{"formula": "CuMn2SbO6", "sg": "R3", "xc": "r2SCAN", "calculated density [g cm⁻³]": 5.86, "energy above the lowest-energy combination of other phases [meV per atom]": 93, "cohesive energy per atom [eV per atom]": 4.58}
{"formula": "EuPS3", "sg": "P21/c", "xc": "PBE", "ΔEf [eV per atom]": -1.11}
{"formula": "LaNi5As3", "sg": "Cmcm", "xc": "r2SCAN", "calculated density [g cm⁻³]": 8.19, "energy above the lowest-energy combination of other phases [meV per atom]": -31, "cohesive energy per atom [eV per atom]": 4.61, "total density of states (TDOS) at EF [per eV per atom]": 0.71}
{"formula": "Ba2HgSe2", "sg": "P4/nmm", "xc": "HSEsol", "ΔEf [eV per atom]": -1.76}
{"formula": "LiCa2FeN2", "sg": "P4_2/mnm", "xc": "r2SCAN", "cell volume per atom [Å^3/atom]": 15.7}
{"formula": "La5Fe2B6", "sg": "R-3m", "xc": "r2SCAN", "highest magnetic moment on any atom [μ_B]": 1.93, "saturation magnetization [T]": 0.00, "unsigned degree of spin polarisation at EF [%]": 0.0, "energy of the lowest non-ferromagnetic order relative to the ferromagnetic state [meV per magnetic atom]": -77}
{"formula": "FeCr3O6", "sg": "R-3", "xc": "r2SCAN+U", "cell volume per atom [Å^3/atom]": 9.8}
{"formula": "barium monoferrite (BaFe2S4)", "xc": "r2SCAN", "ΔEf [eV per atom]": -1.16}